Calculated properties

cubic Laves phase LaAl2 in Fd-3m by DFT (LDA) → electronic density of states near the Fermi level (within about 0.2 eV) 0.638 states/eV per atom, arithmetic mean of the Voigt and Reuss shear moduli 46.68 GPa, polycrystalline Young's modulus (Hill) 115.9 GPa, elastic modulus C11 148.8 GPa, elastic modulus C12 37.80 GPa, elastic modulus C44 41.58 GPa; vs observed: C11 = 144 GPa